## Si: silicon with 3 H added, structure 74cd87
DFT-r2SCAN results
energy relative to the starting structure: -0.35 eV